DFT results

With rev-vdW-DF2, we obtain for the surface reaction Mo(PF)F_ads → MoF_ads + PF_ads over Mo(110) (remark: this method puts whole depositions too far uphill) a ΔE_rxn (species adsorbed separately) of 0.15 eV. With r²SCAN+rVV10, we obtain for the reaction [C4H7O]* + Hf(NMe2)4 → NMe2* + [C4H7O]Hf(NMe2)3* (Hf(NMe2)4 = tetrakis(dimethylamido)hafnium) at a full inhibitor layer of butanal (bound by butanal → C4H7O* + ½ H2; 3.8 per nm²) on pristine Ru(0001) (slab cell with a surface area of 1.57 nm²) (remark: not checked against measurements) a reaction energy to the adsorbed products, relative to the separated reactants of -0.27 eV.